First-principles data

crystal & symmetry & case & method & remark & result \\
\hline
a single Pd adatom at a close-packed step of V(110) & - & - & transition-state theory on r2SCAN+rVV10 with PBEsol's prefactor & this method missed its lab check on barriers & terrace site-to-site jump frequency per path at 25 °C 830000 s⁻¹; terrace site-to-site jump frequency per path at 100 °C 1.5e+07 s⁻¹; terrace site-to-site jump frequency per path at 250 °C 4.3e+08 s⁻¹; terrace site-to-site jump frequency per path at 400 °C 2.7e+09 s⁻¹ \\
protonolysis reaction SnCl$_{4}$(g) + H$_{2}$O$_{2}$(g) → Sn(OOH)Cl$_{3}$(g) + HCl(g) & - & - & PW6B95-D3(BJ)//ωB97X-D3(BJ) & the same calculation in ωB97M-V missed its lab check on activation energies & 298 K activation enthalpy for the singlet channel measured from the separated-reactant asymptote 66.3 kJ mol⁻¹ \\
polar orthorhombic ZrO$_{2}$ (space group 29) with cation-site Ga at 12.5% and compensating O vacancies on 3.12% of the O sublattice & - & ε$_{xx}$ = ε$_{yy}$ = 0% referred to the polar phase's (001) plane, this phase's own lowest-energy orientation, one SQS realization, Zr$_{28}$Ga$_{4}$O$_{62}$ & r²SCAN & not checked against measurements; the polar phase is strongly distorted; the best-oriented polar phase is strongly distorted & relative energy (polar Pca2_1 film = 0) 0.0 meV per formula unit \\
YAG (Y$_{3}$Al$_{5}$O$_{12}$) & - & vanadium incorporated on the Y sublattice, atoms exchanged with reservoirs of the pure elements & r2SCAN with HSE06 band edges & not checked against measurements & defect formation energy with E$_{F}$ halfway between the VBM and CBM 4.50 eV; q minimizing the formation energy E$_{f}$(q) at E$_{F}$ = E$_{g}$/2 above the VBM 0.00 e \\
Si$_{2}$Cl$_{6}$* on Si-terminated NiSi$_{2}$(111) precovered by CH$_{2}$CHCH$_{2}$* at 5.2 nm⁻² & - & 1.15 nm² surface supercell & rev-vdW-DF2 & the surface itself rearranges; the layer has a lower arrangement that the search missed; the search may have missed a lower arrangement of the layer & Bader net charge Q$_{ads}$ -0.01 e; adsorption-induced work function change 0.00 eV; maximum harmonic vibrational wavenumber of the adsorbate 584 cm-1 \\
polar orthorhombic ZrO$_{2}$ (space group 29) with cation-site Be at 3.12% and compensating O vacancies on 1.56% of the O sublattice & - & (111) epitaxial film, biaxial strain of -2%, alloy modelled by one Zr$_{31}$BeO$_{63}$ SQS, spatially uniform switching via a tetragonal structure & r2SCAN+rVV10 & - & mean anion travel with respect to the cation sublattice 0.561 Å; Z* of an anion averaged over its travel -1.99 e \\
amorphous In-Ga-Zn oxide (In:Ga:Zn = 2:1:2) & - & O atom (bonded to 2 In and 1 Zn; 3.38 Å from the defect) at interstitial H (charge -1; as a hydroxyl; nearest metals Zn at 2.3 Å, Zn at 2.4 Å, In at 2.4 Å, Zn at 2.5 Å and Ga at 3.3 Å) & HSE06 on r2SCAN geometries & such values missed their lab check; a learned potential made the glass; it may ionize in a larger cell; metals trap two of the electrons, and in HSE06 such forms are almost never as stable as charge +1 & electric quadrupole coupling constant C_Q of the O-17 nucleus 4.90 MHz \\
triply charged cation [Ce(C$_{6}$H$_{15}$NO$_{3}$)(H$_{2}$O)$_{5}$]³⁺ in water & - & capped square antiprismatic, doublet, ligand bound by 3 alcohol OH and 1 amine N, protonated at coordinated alcohol O ×3; ligand, in any protonation state: triethanolamine & B3LYP-D4/C-PCM with no outer waters & - & oxygen–hydrogen bond length for the most positive hydrogen 0.970 Å; zero-point energy 901.1 kJ mol⁻¹; coordination number of Ce 9 \\
SiHCl$_{3}$* → SiCl$_{3}$* + H* on the Si-terminated Mo$_{3}$Si(110) surface with 3.7 PF$_{3}$/nm² preadsorbed & - & 1.35 nm² surface supercell & rev-vdW-DF2 & - & Si-H bond length in the transition state (breaking bond) 1.65 Å; magnitude of the imaginary frequency at the transition state in the rigid-slab approximation 131 cm-1; transition-state net Bader charge of the adsorbate -0.13 e; zero-point energy correction to the forward activation energy -0.05 eV \\
LuCu$_{2}$ & Imma & - & HSE & not checked against measurements & areal ballistic conductance for transport normal to the (001) plane 0.550 ×10¹⁵ S/m²; areal ballistic conductance for transport normal to the (100) plane 0.795 ×10¹⁵ S/m²; areal ballistic conductance for transport normal to the (010) plane 0.548 ×10¹⁵ S/m²; areal ballistic conductance for transport normal to the (110) plane 0.780 ×10¹⁵ S/m²; areal ballistic conductance for transport normal to the (101) plane 0.739 ×10¹⁵ S/m²; areal ballistic conductance for transport normal to the (011) plane 0.554 ×10¹⁵ S/m² \\
GaAs & F-43m & Be on Ga's site at the Ga core of the Frank partial of vacancy type, Burgers vector 1/3⟨111⟩, line along ⟨110⟩, fault plane (111), lowest core structure found, one defect per 16.0 Å of line & HSE06 on r2SCAN geometries & not checked against measurements; includes the potential of a charged line, which depends on the cell & Fermi level above the bulk VBM at which the defect at the core changes between charge states +1 and -1 0.44 eV \\
shorted metal-ferroelectric-metal structure of Pca2_1 Hf$_{0.5}$Zr$_{0.5}$O$_{2}$(001) with Mo(110) as top and bottom electrodes & - & 8 cation planes thick, ordered alloy, bcc Mo strained to fit the film, abrupt single-domain model, polarization counted from cubic fluorite, with 1/2 O added for each outermost cation at its top interface, at the top electrode & r2SCAN+rVV10 & this method missed its lab check; includes any change in the interface's bonding & Φ$_{n}$(P away from electrode) − Φ$_{n}$(P toward electrode) -0.19 eV; effective screening length of the metal–ferroelectric interface -0.016 Å \\
ZrB2 & P6/mmm & Sn migration by the interstitial mechanism & PBEsol on r2SCAN geometries & not checked against measurements & ΔE (true interstitial − most stable form, on a host atom's site) 4.39 eV \\
ZrO$_{2}$:(Al,V) in the polar Pca2₁ phase, on 3.12% and 3.12% of cation sites respectively & - & mechanically free, single Zr$_{30}$AlVO$_{64}$ SQS, monodomain, long axis as 1, polarization as 3, sign of P taken from the fluorite reference & r2SCAN+rVV10 & not checked against measurements & elastic constant C$_{11}$ 312 GPa; elastic constant C$_{22}$ 367 GPa; elastic constant C$_{33}$ 373 GPa; elastic constant C$_{23}$ 124 GPa; elastic constant C$_{13}$ 95 GPa; elastic constant C$_{12}$ 120 GPa \\
tungsten substituting for gallium near the interface of amorphous HfO$_{2}$ on amorphous InGa$_{3}$Zn$_{2}$O$_{8}$ & - & d = 0.9 Å from interface 2 into a-InGa$_{3}$Zn$_{2}$O$_{8}$, local coordination 4 × O & TASK & one site in one model; a charge may be bound only by the small cell & effective correlation energy U_eff at charge state 0 0.93 eV \\
a-InGaZnO (In:Ga:Zn = 5:1:3) & - & Zn atom (bonded to 4 O; 2.16 Å from the defect) at an O vacancy (charge +2; the missing O was bonded to 1 In and 3 Zn; nearest metals Zn at 2.2 Å, In at 2.2 Å, Zn at 2.3 Å, Zn at 2.3 Å and In at 2.8 Å) & r²SCAN & not checked against measurements; a learned potential made the glass; without the cell's charged background, about 0.2 eV higher per unit of positive charge; with the core hole its sign may differ & initial-state contribution to the Zn 1s binding energy shift from the average over Zn atoms in the defect-free film 0.63 eV; initial-state Zn 1s core-level shift (CLS) from the same atom's binding energy in the pristine structure 0.22 eV \\
amorphous oxide of In and Zn in the atomic ratio 1:3 & - & In atom (bonded to 6 O at 2.05 to 2.43 Å), quenched sample no. 6, free of defects & HSE06 on r2SCAN geometries & such values missed their lab check, which had only other elements; a learned potential made the glass; the sign means little, as η is near 1 & quadrupole coupling constant C_Q of ¹¹⁵In -218 MHz \\
amorphous oxide of In and Zn in the atomic ratio 2:1 & - & In atom (bonded to 6 O at 2.12 to 2.35 Å), quenched sample no. 5, free of defects & r²SCAN & such values missed their lab check, which had only other elements; a learned potential made the glass & quadrupole coupling constant C_Q of ¹¹⁵In 133 MHz; quadrupolar asymmetry parameter η$_{Q}$ 0.86 \\
diamond cubic Si & - & Se-Sn pair (Se$_{\mathrm{Si}}$–Sn$_{\mathrm{Si}}$), spin magnetic moments of 0 and 1 μB in charge states +2 and +1, respectively & DD-r2SCAN & other motions may carry the capture; such barriers missed their lab check, and real ones can be far lower & Marcus barrier height for electron trapping at the defect with charge +2 2.17 eV \\
amorphous oxide of In and Ga in the atomic ratio 1:2 & - & O atom (neighbours Ga at 1.85 Å (which has 4 O), In at 2.08 Å (5 O), In at 2.19 Å (6 O); 2.56 Å from the defect) at interstitial H (charge -1; as H on metal; nearest metals Ga at 1.5 Å, Ga at 2.8 Å, Ga at 3.0 Å, Ga at 3.3 Å and In at 3.4 Å) & r2SCAN ΔSCF & not checked against measurements; a learned potential made the glass; usually not the lowest form at this charge; without the cell's charged background, about 0.2 eV higher per unit of positive charge & ΔE$_{B}$(O 1s) with respect to the pristine-film O average -0.55 eV \\
intermediate of the gas-phase oxidative addition Ru(acac)2(CO) + N2H4 → Ru(acac)2(NH2)2(CO) & - & singlet, with both the old and the new bonds; acac: acetylacetonate & PBE0-D3(BJ)//ωB97X-D3(BJ) & not checked against measurements & H$_{rel}$ (298 K, separated reactants as zero) -29.1 kJ mol⁻¹ \\
dissociation of adsorbed Ir(CH$_{2}$CHCH$_{2}$)(CO)$_{3}$ into adsorbed Ir(CH$_{2}$CHCH)(CO)$_{3}$ and H on CH$_{2}$CHCH$_{2}$-precovered Ir(211) (2.2 CH$_{2}$CHCH$_{2}$ per nm²) & - & 1.82 nm² surface supercell & r2SCAN+rVV10//rev-vdW-DF2 & the same calculation in rev-vdW-DF2 missed its lab check on clean surfaces' barriers & E$_{TS}$ relative to the gas-phase reactant -3.45 eV \\
a-InGaZnO (In:Ga:Zn = 1:4:1) & - & O atom (bonded to 2 Ga and 1 Zn; 3.78 Å from the defect) at an O vacancy holding two H (charge +2; as one H on metal and a hydroxyl; the missing O was bonded to 1 In, 1 Ga and 1 Zn; nearest metals Ga at 2.0 Å, In at 2.2 Å, Zn at 2.2 Å, Ga at 3.2 Å and Ga at 3.8 Å) & LAK on r2SCAN geometries & such values missed their lab check; a learned potential made the glass; the sign means little, as η is near 1 & electric quadrupole coupling constant C_Q of the O-17 nucleus 5.20 MHz \\
Ti & P63/mmc & Ru on Ti's site at the I2 stacking fault on (0001) & PBEsol on r2SCAN geometries & not checked against measurements; a lower structure may be missing & E$_{seg}$ at the site nearest the fault plane, negative for binding 0.027 eV; E$_{seg}$ at the most stable site near the fault, negative for binding -0.170 eV \\
oxygen vacancy with incorporated chlorine near the interface between amorphous HfO$_{2}$ and the amorphous InGaZnO$_{4}$ beneath it & - & 5.7 Å from interface 1 on the amorphous HfO$_{2}$ side & HSE & one site in one model & total spin moment in charge state +1 0.00 Bohr magnetons; closest-neighbor bond length of the Cl atom, to Hf, charge state +1 2.506 Å; Q(Cl) from IAO analysis, charge state +1 -0.30 e \\
a free-standing (111) film of 6 cation layers cut from polar orthorhombic (Pca21) HfO2 & - & polar axis c, with 1 × (OH⁻ added on the positive face and H⁺ added on the negative face) per 45 Å² cell & r2SCAN+rVV10 & not checked against measurements; sensitive to the arrangement of H; the k-mesh can miss a band edge & depth of the bulk conduction band minimum below the vacuum level of the positive polar face 2.08 eV; bulk-referenced electron affinity (negative polarization face) 1.52 eV \\
aqueous cleavage of the Ge-O bond of GeH2(GeH3)-OH (a cluster model of germanium) by OH⁻ & - & 1 M etchant, 3 more waters treated explicitly, associative channel & LC-ωPBE-D3(BJ)/SMD//B3LYP-D4 & this method missed its lab check & overall free-energy barrier ΔG‡ (25 °C, largest climb from the reactants or any earlier minimum) 45.2 kJ mol⁻¹; per-bond log10 TST rate (rate in s⁻¹) for 1 M etchant at T = 25 °C 4.9 \\
Rh(111) with no preadsorbed species & - & gain peak (mostly the symmetric C-H stretch of CH3 bonded to In) in the infrared difference spectrum (after less before, reacting groups only, field normal to the surface, 20 cm-1 line width) of the step InMe3 → InMe2* + Me*, 1.0 nm² supercell & r2SCAN+rVV10 & such values missed their lab check in r2SCAN+rVV10; the product may have lower forms & band position (harmonic approximation) 3013 cm-1 \\
anatase TiO2 & I41/amd & N on O's site next to Y on Ti's site, charge -1, spin 1/2, about C2v symmetry & DD-PBE0 on HSE06 geometries & this charge is never the stable one & summed spin population Σρ(N) 0.84 electrons; summed spin population Σρ(O) 0.19 electrons; summed spin population Σρ(Ti) -0.04 electrons; summed spin population Σρ(Y) 0.01 electrons \\
ScAl & Pm$\bar{3}$m & Li incorporated on the Al sublattice (Li$_{\mathrm{Al}}$), chemical potentials bounded by the elemental phases or spontaneous vacancy formation, competing compounds not considered & optB86b-vdW on r2SCAN geometries & not checked against measurements & defect formation energy of dissolved Li, Sc-rich chemical potentials, bulk Li reference -0.41 eV; defect formation energy of dissolved Li, Al-rich chemical potentials, bulk Li reference 0.54 eV \\
α-cristobalite SiO2(101) with 4.9 single silanols per nm² & - & band of the rock of CH3 bonded to Ga (the lower in wavenumber of 2 such; 2 modes per cell) at the reacting site after the step Hf-O-H* + GaMe3 → Hf-O-GaMe2* + CH4 (earlier: HfCl4 binds at O-H and loses Cl as HCl, then H2O replaces the grafted group's Cl with OH, releasing HCl (three times)), 1.6 nm² cell & r2SCAN+rVV10 & not checked against measurements; the product may have lower forms & per-cell infrared absorption intensity for light polarized normal to the surface 7.1 km/mol \\
the gas-phase insertion Ti(CH3)Cl3 + SiF2 → Ti(SiF2CH3)Cl3 & - & - & ωB97X-D3(BJ) & - & distance in the product between the formerly bonded Ti and C atoms 3.68 Å; Mayer bond order (MBO) of the cleaved Ti–C bond in the product 0.03; product Ti-Si bond length (bond formed by the reaction) 2.51 Å; Mayer bond order (MBO) of the newly formed Ti–Si bond in the product 0.91; product Si-C bond length (bond formed by the reaction) 1.85 Å; Mayer bond order (MBO) of the newly formed Si–C bond in the product 1.15 \\